DFT results

We ran r2SCAN on HgCu2SiS4 (space group I-42m, #121) and found that its band gap's slope at 300 K (by thermal expansion) is -0.19 meV/K, its band gap's zero point shift (by thermal expansion) is -31 meV and its band gap's shift at 300 K (by thermal expansion) is -69 meV.
When Cu2SiS3 (space group Cmc2_1, #36) is calculated with r2SCAN, the band gap's slope at 300 K (by vibrations at a fixed lattice) is -0.40 meV/K, the band gap's zero point shift (by vibrations at a fixed lattice) is -110 meV and the band gap's shift at 300 K (by vibrations at a fixed lattice) is -181 meV.
We ran r2SCAN on andalusite (Al2SiO5) and found that its band gap's slope at 300 K (by vibrations at a fixed lattice) is -0.69 meV/K, its band gap's zero point shift (by vibrations at a fixed lattice) is -811 meV and its band gap's shift at 300 K (by vibrations at a fixed lattice) is -897 meV.
When ZnCaSrAs2 (space group Cmc2_1, #36) is calculated with r2SCAN, the band gap's slope at 300 K is -0.09 meV/K, the band gap's zero point shift is -43 meV, the band gap's shift at 300 K is -59 meV, the band gap's change from 0 to 300 K is -16 meV and the mean electronic permittivity is 9.10.